Calculated properties

| Formula | Symmetry | Case | Theory | Remark | Result |
|---|---|---|---|---|---|
| diamond cubic Si | Fd-3m | complex of a substitutional Sn atom and a N interstitial defect, net spin 0 μB at charge +1 and 1 μB at charge 0 | r²SCAN + one-dimensional multiphonon theory with HSE06 coupling | from an extrapolated curve; other routes probably dominate; such values missed their lab check badly, and real capture can be far faster | electron capture cross section by direct multiphonon emission at 300 K for the defect in charge state +1 2e-17 cm² |
| GaAlAs₂:C (P-4m2, [C] = 3.4×10²⁰ cm⁻³, 3.12% of Ga sites) | - | ordered alloy, periodic array of neutral dopants, at the undoped r2SCAN lattice, no spin-orbit coupling | LAK on r²SCAN geometries | not checked against measurements | computed average majority-spin in-gap impurity band energy relative to the VBM 1.19 eV; computed bottom of the majority-spin impurity band in the band gap, measured from the valence band maximum 0.80 eV; computed E_top − E_VBM of the majority-spin in-gap impurity band 1.29 eV; fractional occupation of the majority-spin impurity band in the band gap 78 %; C character of the majority-spin in-gap impurity band 21 %; fraction of the majority-spin in-gap impurity band localized on the nearest neighbors of C 37 % |
| the aqueous conversion of [Mn(C2H4NO2)2(H2O)2] (distorted octahedral, sextet, ligand bound by 2 amine N and 2 carboxyl O) to [Mn(C2H4NO2)2(H2O)] (trigonal bipyramidal, sextet, ligand bound by 2 amine N and 2 carboxyl O) | - | balanced by liquid water; ligand, in any protonation state: glycinate | ωB97M-V/SMD//B3LYP-D4 with no outer waters | not checked against measurements | standard-state Gibbs free energy change (25 °C) 7.1 kJ mol⁻¹ |
| hydroxylated α-Al2O3(0001), with 15.3 bridging OH per nm² | - | O atom (in CH3AlClO3; bonded to 2 O) of the adsorbed product of the step O-AlMeCl* + O3 → O-AlCl(CH2-OOOH)* (earlier: AlMe2Cl monomer binds at O-H and loses Me as CH4), coverage 0.73 per nm² | r²SCAN on r²SCAN+rVV10 geometries | the product may have lower forms | net Bader charge of the oxygen atom in the ground state -0.04 e |
| wurtzite ZnO co-doped with Na (8.33% of cation sites) and In (8.33% of cation sites) | - | stress-free, one quasi-random Zn40Na4In4O48 cell, uniform polarization reversal through the layered hexagonal structure | LDA | the same calculation in r2SCAN+rVV10 missed its lab check; real films switch at far lower fields | Ec,int from the path's maximum slope, forward direction 13.1 MV/cm; Ec (intrinsic, max. path slope, backward) 11.1 MV/cm |
| amorphous multicomponent oxide with In, Ga and Zn cations in a mole ratio of 1:3:2 | - | O atom (bonded to 3 Ga; 3.50 Å from the defect) at an O vacancy (charge +2; the missing O was bonded to 1 In, 2 Ga and 1 Zn; nearest metals In at 2.1 Å, Zn at 2.3 Å, Ga at 2.4 Å, Ga at 2.4 Å and In at 2.8 Å) | r2SCAN | not checked against measurements; a learned potential made the glass; without the cell's charged background, about 0.2 eV higher per unit of positive charge; with the core hole its sign may differ | initial-state O 1s core-level binding energy shift relative to the O average in the defect-free film 0.21 eV; initial-state O 1s core-level binding energy shift relative to the same atom in the defect-free structure 0.56 eV |
| an O vacancy with added S near the interface of amorphous HfO2 on amorphous SiO2 | - | 0.3 Å into the amorphous HfO2 from interface 1 | HISS | one site in one model; not checked against measurements | E_bind of S (isolated-atom reference, positive = stable against loss of the atom), same charge +1 with and without the atom 3.30 eV; E_bind of S (isolated-atom reference, positive = stable against loss of the atom), same charge 0 with and without the atom 4.85 eV; binding energy of S relative to a free S atom (positive if bound), Fermi level at the CBM of amorphous HfO₂ 5.50 eV |
| polar Pca2₁ phase of HfO₂ with 3.12 cat.% Mg and 6.25 cat.% Nb | - | stress-free, one quasi-random Hf29Nb2MgO64 cell | r²SCAN+rVV10 | - | ρ 10.108 g/cm³; effective frequency of the polar phonons 308 cm^-1 |
| N on O's site near the interface of amorphous Al2O3 on amorphous InGaZn4O7 | - | 2.2 Å into the amorphous InGaZn4O7 from interface 1, at a site bonded to 4 Zn | HISS | one site in one model; the same calculation in HSE06 missed its lab check | 0/-1 CTL referenced to the VBM of amorphous InGaZn₄O₇ 2.32 eV |
| scission of surface-bound SiFCH₃ into surface-bound CH₃ and SiF on Pt(111) | - | - | rev-vdW-DF2 | - | stretched C-Si bond length in the TS geometry (bond breaking) 2.15 angstrom; modulus of the imaginary harmonic frequency of the transition structure on a rigid slab 156 cm^-1; net Bader charge of the adsorbate at the transition state 1.22 e; ZPVE correction to the forward barrier height -0.02 eV |
| single hydrogen atom at an oxygen vacancy site in amorphous In-Sn-Zn oxide, cation ratio In:Sn:Zn = 1:1:1 | - | - | HSE06 | a learned potential made the glass; not checked against measurements; the RPA puts such levels lower in energy; some of its traps are shallow in r2SCAN, and may ionise in a larger cell; at some sites another trap is over 1 eV lower | σ of ε(+1/-1) over sites 0.41 eV; standard deviation among sites of the charge-state transition level (+1/-1), after any energetically downhill hop in either charge state 0.30 eV |
| ZrO₂ (orthorhombic, Pca21, polar) with 3.12% of the anions replaced by N and 3.12% by H | - | stress-free, Zr32O60N2H2 cell, uniform polarization reversal with the polar and spacer layers swapping roles | r2SCAN | not checked against measurements | polarization reversal barrier 50.7 meV per formula unit; energy offset of the reversed-polarization state from the starting state, without dopant migration 36.8 meV per formula unit; Ps = ΔP/2 along the c axis 49.3 μC/cm² |
| the aqueous cleavage of the Si-C bond of Si(OH)3-CF3 (a cluster model of a low-k film, as made or after a plasma) by HF2⁻ | - | 3 further explicit waters, etchant at 1 mol/L, associative path | r²SCAN-D4/SMD//B3LYP-D4 | this method missed its lab check | free energy of the pre-reaction complex with respect to the isolated reactants at 25 °C -6.1 kJ mol⁻¹; ΔG at 25 °C from the separated reactants to the first transition state (Si–F bond formation with hydrogen transfer) 8.7 kJ mol⁻¹; ΔG of the adduct intermediate with respect to the separate reactants at 25 °C -17.9 kJ mol⁻¹; Gibbs energy at 25 °C of the second transition state, where the Si–C bond is cleaved and hydrogen is transferred, referenced to infinitely separated reactants 49.2 kJ mol⁻¹; product-complex free energy at 25 °C, referenced to the free reactants -120.1 kJ mol⁻¹ |
| amorphous In-Ga-O with In:Ga = 1:2 | - | Ga atom (bonded to 4 O; 3.59 Å from the defect) at interstitial H (charge -1; as H on metal; nearest metals Ga at 1.6 Å, In at 2.5 Å, Ga at 2.7 Å, Ga at 2.8 Å and In at 3.5 Å) | LAK on r²SCAN geometries | such values missed their lab check; a learned potential made the glass; usually not the lowest form at this charge; includes a lasting rearrangement of the glass | quadrupole interaction constant C_Q of the ⁷¹Ga nucleus -15.5 MHz |
| diffusion of the pair of substitutional B and a vacancy on Si sites along the coincidence interface of C54 TiSi2(001) with Si-terminated 3C-SiC(111) | - | matched at 3:7 surface cells, rotated by 10.7°, SiC strained by 1.6% and 1%, with a the shortest axis and c the longest | r2SCAN | this method missed its lab check; an idealized interface | segregation energy referenced to the identical defect in bulk TiSi₂ (negative values favor segregation) -2.88 eV |
| tetragonal (P42/nmc) phase of HfO₂ doped with La on 6.25% of cation sites, with 1.56% of the O sites vacant for charge compensation | - | clamped to the polar phase's (001) plane at -2% biaxial strain, in its own lowest orientation, one quasi-random Hf30La2O63 cell | PBEsol | the same calculation in r2SCAN+rVV10 missed its lab check; the tetragonal cell is distorted, and is tetragonal only on average | ΔE relative to the polar Pca2_1 film 24.8 meV per formula unit |